Simulation summary

ordered Mg₀.₂₅Zn₀.₇₅S₀.₅Te₀.₅ (C2), +0.8% uniaxial strain along [100] by WC => calculated smallest direct gap 1.495 eV
ordered Rb₀.₅K₀.₅TlAu₂Te₂ (C2/m) by r²SCAN => cell volume per atom 31.5 Å³ per atom